DFT results

diamond cubic Si in Fd-3m, No. 227, defect pair of sodium at an interstitial site and a carbon substitutional (Na_i–C_Si), net magnetization 1 μB (q = 0), 0 μB (q = -1)
functional: HISS
remark: one charge is never the lowest (negative U); the pair isn't bound at some charges; this method missed its lab check
(0/-1) CTL above the VBM: 1.03 eV
(0/-1) CTL below the CBM: 0.39 eV

4H-SiC in P63mc, S on C's site next to interstitial C, on the hexagonal site of C, net spin 1 μB at charge +1 and 0 μB at charge 0, in a metastable form at charge +1
functional: hybrid DFT (HSE06)
remark: it has rearranged away from the named sites
(+1/0) CTL above the VBM: 0.65 eV
(+1/0) CTL below the CBM: 2.49 eV

an extra Rh atom in amorphous Hf2Si2O5N2, mean over cells' lowest sites
functional: HSE06 on r2SCAN geometries
remark: not checked against measurements; a learned potential made the glass
(+2/+1) CTL above the VBM: 1.66 eV
(+1/0) CTL above the VBM: 2.43 eV
(0/-1) CTL above the VBM: 2.59 eV

monoclinic ZrO2 in P2_1/c, No. 14, substitutional iron impurity at the zirconium site (Fe_Zr), net magnetization 5 μB (q = -1), 4 μB (q = -2)
functional: HISS
remark: this method missed its lab check
(-1/-2) CTL above the VBM: 3.71 eV
(-1/-2) CTL below the CBM: 2.42 eV

InAl3P4 in P-43m, No. 215, hydrogen at an interstitial site (H_i), ordered alloy
functional: r2SCAN with HSE06 band edges
remark: a lower state may be missing; the host's gap may be too narrow
(+1/-1) CTL above the VBM: 1.37 eV
(+1/-1) CTL below the CBM: 1.03 eV

C in Fd-3m, No. 227, defect pair of a beryllium substitutional and an arsenic substitutional (Be_C–As_C), most stable geometry for each charge state
functional: DFT (r2SCAN)
(+1/0) CTL above the VBM: 1.08 eV
pressure coefficient of the energy separation from the VBM up to the (+1/0) level: 11 meV/GPa
pressure coefficient of EC − ε(+1/0): -6 meV/GPa

zinc-blende GaAs in F-43m, interstitial C, in its lowest form at each charge
functional: DFT (r2SCAN)
remark: the spin is unsure
(+1/0) CTL above the VBM: 0.25 eV
pressure coefficient of the energy separation from the VBM up to the (+1/0) level: -6 meV/GPa
pressure coefficient of EC − ε(+1/0): 117 meV/GPa

rutile SnO2 in P42/mnm, Mg on Sn's site, net spin 1 μB at charge -1 and 0 μB at charge -2
functional: DD-r2SCAN
(-1/-2) CTL above the VBM: 1.88 eV
(-1/-2) CTL below the CBM: 2.11 eV

Al2SbAs in P-4m2, No. 115, argon at an interstitial site (Ar_i), ordered alloy
functional: r2SCAN+rVV10 with HSE06 band edges
remark: the carriers may be the host's own; a charge may not be stable; a lower state may be missing; spin-orbit coupling matters here, and is left out
(+2/0) CTL above the VBM: 0.07 eV
(+2/0) CTL below the CBM: 1.26 eV

cubic SrTiO3 in Pm-3m, Y on Ti's site
functional: r2SCAN with HSE06 band edges
remark: less sure for a partly filled d or f shell; the host's gap is unsure; the carriers probably lie mostly on the host's atoms; this method missed its lab check
(+1/-1) CTL above the VBM: 0.51 eV
(+1/-1) CTL below the CBM: 2.83 eV

NO group replacing one Se atom in a suspended 1T-PtSe2 monolayer
functional: r2SCAN+rVV10
remark: depends on the cell's size; such values missed their lab check
(0/-1) CTL above the VBM: 1.32 eV
(0/-1) CTL below the CBM: 0.26 eV
(0/-1) transition level referenced to vacuum: -4.63 eV

Si on Sn's site in free-standing monolayer SnO
functional: hybrid DFT (HSE06)
remark: the defect holds the carrier little better than the perfect sheet does; the same atoms are lower as another defect; an unsure charge correction; such values missed their lab check
(-1/-2) CTL above the VBM: 3.76 eV
(-1/-2) CTL below the CBM: 0.23 eV
(-1/-2) transition level referenced to vacuum: -2.34 eV

wurtzite CdS, substitutional rhodium impurity at the cadmium site (Rh_Cd)
functional: r2SCAN+rVV10 with HSE06 band edges
remark: less sure for a partly filled d or f shell
(+1/0) CTL above the VBM: 0.66 eV
(+1/0) CTL below the CBM: 1.57 eV

Si2N2O in Cmc2_1, No. 36, defect pair of an oxygen-site vacancy and a substitutional aluminum impurity at the silicon site (V_O–Al_Si), most stable geometry for each charge state
functional: DD-r2SCAN
remark: not checked against measurements
(+1/-1) CTL above the VBM: 2.98 eV
pressure coefficient of the energy separation from the VBM up to the (+1/-1) level: -22 meV/GPa
pressure coefficient of EC − ε(+1/-1): 85 meV/GPa

Ge4SeS3 in P-1, No. 2, substitutional arsenic impurity at the sulfur site (As_S), ordered compound, not a random alloy, Wyckoff site 2i, 3 × Ge at d_avg = 2.44 Å
functional: r2SCAN+rVV10 with HSE06 band edges
remark: a charge may not be stable; this method missed its lab check
(+1/-1) CTL above the VBM: 0.11 eV
(+1/-1) CTL below the CBM: 1.51 eV

vacancy of In beside an adatom of H in free-standing monolayer InSe
functional: hybrid DFT (HSE06)
remark: one charge is never the lowest in HSE06 (negative U); a lower state was found; such values missed their lab check
(+2/+1) CTL above the VBM: 0.31 eV
(+2/+1) CTL below the CBM: 1.96 eV
(+2/+1) transition level referenced to vacuum: -6.13 eV